Ir2ZnGa (space group P4/mmm), (110) surface, 12.7 Å film by vdW-DF-C09 (remark: doubtful: it includes the strain energy of another functional's geometry) => surface energy γ 2.49 J/m2
monoclinic YSeO3F (space group P2_1/c, monoclinic), (001) surface plane, 7.0 Å thick layer by HSE06 hybrid DFT => surface energy γ 0.44 J/m2
monoclinic Au2Ag7Ga2 (space group C2/m, monoclinic), (010) surface plane, 12.0 Å thick layer by PET-MAD-S 1.6 (machine-learned potential) => surface energy γ 1.11 J/m2
trigonal LaLuO3 (space group P3m1, trigonal), (11-20) surface plane, 3.7 Å thick layer by r2SCAN meta-GGA => surface energy γ 1.06 J/m2
tetragonal RuAl8 (space group I4/mmm, tetragonal), (110) surface plane, 11.9 Å thick layer by HSE12s (remark: doubtful: it includes the strain energy of another functional's geometry) => surface energy γ 1.16 J/m2
hexagonal HfMn6Sn6 (space group P6/mmm, hexagonal), (10-11) surface plane, 8.2 Å thick layer by DFT (PBEsol) => surface energy γ 1.42 J/m2
tetragonal ZrTa2WC4 (space group I-4m2, tetragonal), (100) surface plane, 11.2 Å thick layer by PET-MAD-S 1.6 (machine-learned potential) => surface energy γ 1.30 J/m2
trigonal Ca2Cu3 (space group P-3m1, trigonal), (10-10) surface plane, 10.6 Å thick layer by r²SCAN+rVV10 => surface energy γ 1.20 J/m2
trigonal In2Sn7 (space group P-31m, trigonal), (10-10) surface plane, 19.7 Å thick layer by HSEsol (remark: doubtful: it includes the strain energy of another functional's geometry) => surface energy γ 0.49 J/m2
tetragonal Ag3Cu7 (space group P4mm, tetragonal), (110) surface plane, 3.9 Å thick layer by MACE-MPA-0 (machine-learned potential) => surface energy γ 1.09 J/m2
hexagonal Mn4AuC2As (space group P-6m2, hexagonal), (11-20) surface plane, 5.9 Å thick layer by HSE06 hybrid DFT (remark: doubtful: it includes the strain energy of another functional's geometry) => surface energy γ 1.05 J/m2
orthorhombic KGeNO (space group Pca2_1, orthorhombic), (100) surface plane, 5.7 Å thick layer by r2SCAN meta-GGA => surface energy γ 0.88 J/m2
tetragonal CaRu2C2 (space group I4/mmm, tetragonal), (100) surface plane, 3.8 Å thick layer by HSE06 hybrid DFT (remark: doubtful: it includes the strain energy of another functional's geometry) => surface energy γ 1.40 J/m2
hexagonal ScInAl (space group P-6m2, hexagonal), (11-20) surface plane, 11.6 Å thick layer by DFT (PBEsol) => surface energy γ 1.02 J/m2
cubic Ti6In2N (space group Fm-3m, cubic), (111) surface plane, 4.8 Å thick layer by HSE06 hybrid DFT (remark: doubtful: it includes the strain energy of another functional's geometry) => surface energy γ 1.88 J/m2
Heusler TiPd2In, (110) surface plane, 9.0 Å thick layer by MS-B86bl (remark: doubtful: it includes the strain energy of another functional's geometry) => surface energy γ 1.36 J/m2